DFT results

Task: estimate the harmonic transition-state theory on rev-vdW-DF2 result for the reaction AlH3(N(CH3)3)* → AlH2(N(CH3)3)* + H* on Al/Ir-terminated IrAl(110) precovered with 2.9 CH2CHCH2 per nm² (periodic surface cell of 1.02 square nanometres) (remark: this method missed its lab check on clean surfaces' barriers; a bond is so stretched that an adsorbate may be little more than its pieces; only an estimate, as no saddle converged; may be too fast, as any rise to the separated fragments isn't counted).
Answer: decadic logarithm of the forward rate coefficient in s⁻¹ at 200 °C 8.5, decadic logarithm of the forward rate coefficient in s⁻¹ at 300 °C 9.3 and decadic logarithm of the forward rate coefficient in s⁻¹ at 400 °C 9.8

Task: estimate the harmonic transition-state theory on rev-vdW-DF2 result for the SiF(CH₃)₃* fragmentation step giving SiF(CH₃)₂* + CH₃* on an Pt(111) slab (remark: this method missed its lab check on barriers).
Answer: decadic logarithm of the forward rate coefficient in s⁻¹ at 200 °C 1.2, decadic logarithm of the forward rate coefficient in s⁻¹ at 300 °C 3.0, decadic logarithm of the forward rate coefficient in s⁻¹ at 400 °C 4.3, log10 of the backward rate constant in site⁻¹ s⁻¹ at 300 °C and unit coverages -5.1 and log10 of the reactive sticking probability at 300 °C -8.3

Q: What does harmonic transition-state theory on RPBE//rev-vdW-DF2 give for the reaction Ir(CH2CHCHCH2)(Cp)* + O* → Ir(CH2CHCHCH)(Cp)* + OH* on Ir(100) (remark: the path may rise further; a lower path, on which other bonds change too, may exist; only an estimate, as no saddle converged)?
A: The common logarithm of the rate constant of the forward reaction in s⁻¹ per site, at 200 °C and unit coverages is 7.8, the common logarithm of the rate constant of the forward reaction in s⁻¹ per site, at 300 °C and unit coverages is 8.6, the common logarithm of the rate constant of the forward reaction in s⁻¹ per site, at 400 °C and unit coverages is 9.1 and the log10 of the backward rate constant in site⁻¹ s⁻¹ at 300 °C and unit coverages is -18.5.

Task: estimate the harmonic transition-state theory on RPBE//rev-vdW-DF2 result for the reaction Ru(tmm)(CO)2* → Ru(CO)2* + tmm* on Al/Ru-terminated RuAl(110) (tmm: trimethylenemethane).
Answer: decadic logarithm of the forward rate coefficient in s⁻¹ at 200 °C 9.2, decadic logarithm of the forward rate coefficient in s⁻¹ at 300 °C 10.0, decadic logarithm of the forward rate coefficient in s⁻¹ at 400 °C 10.6 and log10 of the backward rate constant in site⁻¹ s⁻¹ at 300 °C and unit coverages 10.0

Task: estimate the harmonic transition-state theory on r2SCAN+rVV10//rev-vdW-DF2 result for the reaction I2* → 2 I* on Si-terminated MnP-type RhSi(011) (axes b < a < c) precovered with 8.8 Cl per nm² (periodic surface cell of 1.58 square nanometres) (remark: the same calculation in rev-vdW-DF2 missed its lab check on clean surfaces' barriers; the saddle has no imaginary mode on a rigid slab).
Answer: decadic logarithm of the forward rate coefficient in s⁻¹ at 200 °C 6.1, decadic logarithm of the forward rate coefficient in s⁻¹ at 300 °C 7.2, decadic logarithm of the forward rate coefficient in s⁻¹ at 400 °C 7.9 and log10 of the backward rate constant in site⁻¹ s⁻¹ at 300 °C and unit coverages -4.8

Q: What does harmonic transition-state theory on optB88-vdW//rev-vdW-DF2 give for the reaction Mo(acac)3* → Mo(CH₃C(O)CC(CH₃)O)(acac)2* + H* on Mo(110) precovered with 9.1 H per nm² (1.75 nm² cell, acac: acetylacetonate) (remark: the same calculation in rev-vdW-DF2 missed its lab check on clean surfaces' barriers; may be too fast, as any rise to the separated fragments isn't counted)?
A: The decadic logarithm of the forward rate coefficient in s⁻¹ at 200 °C is 7.0, the decadic logarithm of the forward rate coefficient in s⁻¹ at 300 °C is 8.1, the decadic logarithm of the forward rate coefficient in s⁻¹ at 400 °C is 8.9 and the log10 of the probability of reaction per impinging gas molecule at 300 °C, provided the layer does not block it is 0.0.

Q: What does harmonic transition-state theory on r2SCAN+rVV10//rev-vdW-DF2 give for the reaction Al(CH₃)₂Cl₂* + ZrCl₃* → Zr(CH₃)Cl₃* + Al(CH₃)Cl₂* on Al-terminated D023-ZrAl₃(110) (remark: the same calculation in rev-vdW-DF2 missed its lab check on barriers; the saddle is only one stage's, and another may be higher; DFT didn't follow the whole path)?
A: The common logarithm of the rate constant of the forward reaction in s⁻¹ per site, at 200 °C and unit coverages is 5.3, the common logarithm of the rate constant of the forward reaction in s⁻¹ per site, at 300 °C and unit coverages is 6.5, the common logarithm of the rate constant of the forward reaction in s⁻¹ per site, at 400 °C and unit coverages is 7.3 and the log10 of the backward rate constant in site⁻¹ s⁻¹ at 300 °C and unit coverages is -1.5.

Q: What does harmonic transition-state theory on optB88-vdW//rev-vdW-DF2 give for the dissociation step Rh(CH₂CHCH₂)(CO)₂(ad) → Rh(CH₂CHCH₂)(CO)(ad) + CO(ad) on Rh(211) precovered with 7.5 × 10¹⁴ CO/cm² (periodic surface cell of 1.07 square nanometres) (remark: the same calculation in rev-vdW-DF2 missed its lab check on clean surfaces' barriers; the layer rearranges into a higher form than its reference, and a lower one may exist; may be too fast, as any rise to the separated fragments isn't counted)?
A: The decadic logarithm of the forward rate coefficient in s⁻¹ at 200 °C is 6.6, the decadic logarithm of the forward rate coefficient in s⁻¹ at 300 °C is 7.7 and the decadic logarithm of the forward rate coefficient in s⁻¹ at 400 °C is 8.5.

Q: What does harmonic transition-state theory on rev-vdW-DF2 give for the reaction AlH2(Cp)* → AlH(Cp)* + H* on Al-terminated Ni2Al3(10-11) (remark: this method missed its lab check on barriers; an adsorbate's ring lies on the surface, and has nearly left its metal)?
A: The decadic logarithm of the forward rate coefficient in s⁻¹ at 200 °C is 8.9, the decadic logarithm of the forward rate coefficient in s⁻¹ at 300 °C is 10.1 and the decadic logarithm of the forward rate coefficient in s⁻¹ at 400 °C is 11.0.

Task: estimate the harmonic transition-state theory on RPBE//rev-vdW-DF2 result for the reaction Cu(acac)2* → Cu(acac)* + acac* on Al/Cu-terminated θ-CuAl2(101) (acac: acetylacetonate) (remark: it probably has a faster way to split; no saddle was found on the path; further bonds break past the saddle).
Answer: decadic logarithm of the forward rate coefficient in s⁻¹ at 200 °C 13.0, decadic logarithm of the forward rate coefficient in s⁻¹ at 300 °C 13.1, decadic logarithm of the forward rate coefficient in s⁻¹ at 400 °C 13.1, log10 of the backward rate constant in site⁻¹ s⁻¹ at 300 °C and unit coverages 6.1 and log10 of the reactive sticking probability at 300 °C 0.0

Task: estimate the harmonic transition-state theory on rev-vdW-DF2 result for the surface reaction SiH₂Cl₂* → SiHCl₂* + H* over CoSi(100) (Co/Si termination) at an iPr-amd coverage of 1.3 per nm² (1.56 nm² cell, iPr-amd: N,N'-diisopropylacetamidinate) (remark: this method missed its lab check on clean surfaces' barriers; it may split as it lands).
Answer: decadic logarithm of the forward rate coefficient in s⁻¹ at 200 °C 11.0, decadic logarithm of the forward rate coefficient in s⁻¹ at 300 °C 11.4 and decadic logarithm of the forward rate coefficient in s⁻¹ at 400 °C 11.7

Q: What does harmonic transition-state theory on RPBE//rev-vdW-DF2 give for the reaction Al(C2H5)Cl* → AlCl* + C2H5* on Al-terminated NiAl(100)?
A: The decadic logarithm of the forward rate coefficient in s⁻¹ at 200 °C is 7.6, the decadic logarithm of the forward rate coefficient in s⁻¹ at 300 °C is 8.5, the decadic logarithm of the forward rate coefficient in s⁻¹ at 400 °C is 9.0 and the log10 of the backward rate constant in site⁻¹ s⁻¹ at 300 °C and unit coverages is 3.2.

Task: estimate the harmonic transition-state theory on r2SCAN+rVV10//rev-vdW-DF2 result for the reaction SiCl* + H* → HCl* + Si* on Si/Ti-terminated Ti5Si3(0001) (remark: the same calculation in rev-vdW-DF2 missed its lab check on barriers; run without spin, with rev-vdW-DF2's change with spin added; the program warned about an electronic state; only an estimate, as no saddle converged).
Answer: common logarithm of the rate constant of the forward reaction in s⁻¹ per site, at 200 °C and unit coverages -11.9, common logarithm of the rate constant of the forward reaction in s⁻¹ per site, at 300 °C and unit coverages -7.6, common logarithm of the rate constant of the forward reaction in s⁻¹ per site, at 400 °C and unit coverages -4.5 and log10 of the backward rate constant in site⁻¹ s⁻¹ at 300 °C and unit coverages 11.7

Task: estimate the harmonic transition-state theory on rev-vdW-DF2 result for the reaction TiF4* → TiF3* + F* on Si-terminated C54-TiSi2(111) precovered with 17.6 H per nm² (1.36 nm² cell) (remark: this method missed its lab check on clean surfaces' barriers; the surface itself rearranges; the layer has a lower arrangement that the search missed; the layer rearranges into a higher form than its reference, and a lower one may exist; the search may have missed a lower arrangement of the layer; may include a further rebuilding of the surface; may be too fast, as any rise to the separated fragments isn't counted).
Answer: decadic logarithm of the forward rate coefficient in s⁻¹ at 200 °C 1.4, decadic logarithm of the forward rate coefficient in s⁻¹ at 300 °C 3.1 and decadic logarithm of the forward rate coefficient in s⁻¹ at 400 °C 4.3

Q: What does harmonic transition-state theory on optB88-vdW//rev-vdW-DF2 give for decomposition of adsorbed CHCHCHCHCCH to adsorbed CHCHCH and adsorbed CHCCH on Hf/N-terminated HfN(100) (remark: the same calculation in rev-vdW-DF2 missed its lab check on barriers)?
A: The decadic logarithm of the forward rate coefficient in s⁻¹ at 200 °C is 0.8, the decadic logarithm of the forward rate coefficient in s⁻¹ at 300 °C is 3.1, the decadic logarithm of the forward rate coefficient in s⁻¹ at 400 °C is 4.7 and the log10 of the backward rate constant in site⁻¹ s⁻¹ at 300 °C and unit coverages is 5.3.

Q: What does harmonic transition-state theory on rev-vdW-DF2 give for the reaction Si3H8* → SiH3SiH2SiH2* + H* on Si-terminated TaSi2(10-12) precovered with 3.9 N(CH3)2 per nm² (1.53 nm² cell) (remark: this method missed its lab check on clean surfaces' barriers; an adsorbed state may be short-lived; it may split as it lands; the surface itself rearranges; the layer rearranges into a higher form than its reference, and a lower one may exist)?
A: The decadic logarithm of the forward rate coefficient in s⁻¹ at 200 °C is 6.1, the decadic logarithm of the forward rate coefficient in s⁻¹ at 300 °C is 6.7 and the decadic logarithm of the forward rate coefficient in s⁻¹ at 400 °C is 7.1.

Q: What does harmonic transition-state theory on RPBE//rev-vdW-DF2 give for hydrogen loss from adsorbed CH₃CH₂OH (CH₃CH₂OH* → CH₂CH₂OH* + H*) on the Ru(0001) slab carrying 1.9 preadsorbed C5H4Me groups per nm² (periodic surface cell of 1.59 square nanometres) (remark: the reactant is unbound in this method, so this means little)?
A: The decadic logarithm of the forward rate coefficient in s⁻¹ at 200 °C is 1.3, the decadic logarithm of the forward rate coefficient in s⁻¹ at 300 °C is 3.2 and the decadic logarithm of the forward rate coefficient in s⁻¹ at 400 °C is 4.5.

Q: What does harmonic transition-state theory on RPBE//rev-vdW-DF2 give for cyclo[CH(SiH₂)CHCHCHCH]* ⟶ (Cp)* + SiH₂* on CoSi₂(110) with mixed Co/Si termination?
A: The decadic logarithm of the forward rate coefficient in s⁻¹ at 200 °C is 6.1, the decadic logarithm of the forward rate coefficient in s⁻¹ at 300 °C is 7.4, the decadic logarithm of the forward rate coefficient in s⁻¹ at 400 °C is 8.4 and the log10 of the backward rate constant in site⁻¹ s⁻¹ at 300 °C and unit coverages is 8.4.

Task: estimate the harmonic transition-state theory on optB88-vdW//rev-vdW-DF2 result for the reaction Mo(N(CH3)2)2* → Mo(N(CH3)2)* + N(CH3)2* on Mo/Si-terminated tetragonal MoSi2(110) (remark: the same calculation in rev-vdW-DF2 missed its lab check on barriers).
Answer: decadic logarithm of the forward rate coefficient in s⁻¹ at 200 °C -3.3, decadic logarithm of the forward rate coefficient in s⁻¹ at 300 °C -0.5, decadic logarithm of the forward rate coefficient in s⁻¹ at 400 °C 1.4 and log10 of the backward rate constant in site⁻¹ s⁻¹ at 300 °C and unit coverages 5.4

Task: estimate the harmonic transition-state theory on optB88-vdW//rev-vdW-DF2 result for bond scission in Al(CH₃)₃* to give Al(CH₃)₂* and CH₃* on Al-terminated Al₃Ti(110) with a pre-existing Ti adlayer of 17.9 atoms per nm² (periodic surface cell of 1.4 square nanometres) (remark: the same calculation in rev-vdW-DF2 missed its lab check on clean surfaces' barriers; the surface itself rearranges; the program warned about an electronic state; an adsorbed state may be short-lived; it may split as it lands; no saddle was found on the path).
Answer: decadic logarithm of the forward rate coefficient in s⁻¹ at 200 °C 11.9, decadic logarithm of the forward rate coefficient in s⁻¹ at 300 °C 12.1 and decadic logarithm of the forward rate coefficient in s⁻¹ at 400 °C 12.3

Q: What does harmonic transition-state theory on optB88-vdW//rev-vdW-DF2 give for the reaction SiH3Cl* → SiH3* + Cl* on Si-terminated IrSi(011) (axes b < a < c) precovered with 4.4 PF3 per nm² (1.57 nm² cell) (remark: the same calculation in rev-vdW-DF2 missed its lab check on clean surfaces' barriers; only an estimate, as no saddle converged)?
A: The decadic logarithm of the forward rate coefficient in s⁻¹ at 200 °C is 2.2, the decadic logarithm of the forward rate coefficient in s⁻¹ at 300 °C is 3.6, the decadic logarithm of the forward rate coefficient in s⁻¹ at 400 °C is 4.5 and the log10 of the probability of reaction per impinging gas molecule at 300 °C, provided the layer does not block it is -8.4.

Q: What does harmonic transition-state theory on r2SCAN+rVV10//rev-vdW-DF2 give for the reaction SiH2I2* → SiH2I* + I* on Ru/Si-terminated CsCl-type RuSi(110) precovered with 7.2 Cl per nm² (0.97 nm² cell) (remark: the same calculation in rev-vdW-DF2 missed its lab check on clean surfaces' barriers; the layer rearranges into a higher form than its reference, and a lower one may exist; an adsorbed state may be short-lived; the surface itself rearranges; only an estimate, as no saddle converged)?
A: The decadic logarithm of the forward rate coefficient in s⁻¹ at 200 °C is 7.6, the decadic logarithm of the forward rate coefficient in s⁻¹ at 300 °C is 8.4 and the decadic logarithm of the forward rate coefficient in s⁻¹ at 400 °C is 8.9.

Task: estimate the harmonic transition-state theory on rev-vdW-DF2 result for the reaction Ni(Me-amd)2* → Ni(CH3NC(CH3)NCH2)(Me-amd)* + H* on Ni/Si-terminated NiSi(111) precovered with 5.2 Cl per nm² (1.54 nm² cell, Me-amd: N,N'-dimethylacetamidinate) (remark: this method missed its lab check on clean surfaces' barriers; the layer rearranges into a higher form than its reference, and a lower one may exist; the search may have missed a lower arrangement of the layer; may be too fast, as any rise to the separated fragments isn't counted).
Answer: decadic logarithm of the forward rate coefficient in s⁻¹ at 200 °C 2.5, decadic logarithm of the forward rate coefficient in s⁻¹ at 300 °C 4.3, decadic logarithm of the forward rate coefficient in s⁻¹ at 400 °C 5.6 and log10 of the probability of reaction per impinging gas molecule at 300 °C, provided the layer does not block it 0.0

Q: What does harmonic transition-state theory on optB88-vdW//rev-vdW-DF2 give for the Ni(CH₃)Cl + H → NiCl + CH₄ reaction with all species adsorbed on Ni(111) (remark: the same calculation in rev-vdW-DF2 missed its lab check on barriers; the saddle is only one stage's, and another may be higher; DFT didn't follow the whole path)?
A: The common logarithm of the rate constant of the forward reaction in s⁻¹ per site, at 200 °C and unit coverages is 7.5, the common logarithm of the rate constant of the forward reaction in s⁻¹ per site, at 300 °C and unit coverages is 8.6, the common logarithm of the rate constant of the forward reaction in s⁻¹ per site, at 400 °C and unit coverages is 9.4 and the log10 of the backward rate constant in site⁻¹ s⁻¹ at 300 °C and unit coverages is 8.2.